We ran r2SCAN on PtIr2Cu3 intermetallic (#187) ((0001) in-plane biaxial strain of +2.25%) and found that its calculated VBM–CBM gap is 0.0 eV.

We ran CHGNet 0.3.0+D3(BJ) (machine-learned potential) on Ge1 Mo1 O8 Y2 (#82) and found that its minimum optical phonon frequency ω_min at the Γ point (imaginary modes negative) is -74.80 cm^-1.

We ran CHGNet 0.3.0+D3(BJ) (machine-learned potential) on F3 O3 Rb3 W1 (#146) and found that its bulk modulus B0 is 32 GPa.

We ran r²SCAN+D3(BJ) on Ge1 K2 Mg1 Se4 (#121) ((110) in-plane biaxial strain of +2.4%) and found that its calculated lowest direct bandgap is 2.357 eV.